| Compound | Symmetry | Theory | L* value | a* value | Colour coordinate b* | CIE 1976 a,b chroma |
|---|---|---|---|---|---|---|
| LaRhAs | P63/mmc | r2SCAN meta-GGA | 69 | 15 | -6 | 16 |
| Rh3CaC | Pm-3m | r2SCAN meta-GGA | 82 | -4 | 6 | 7 |
| IrCa6Te2 | P-62m | r²SCAN+rVV10 | 68 | -6 | 13 | 15 |
| Cd2AuAg | Fm-3m | r2SCAN meta-GGA | 84 | 1 | -4 | 4 |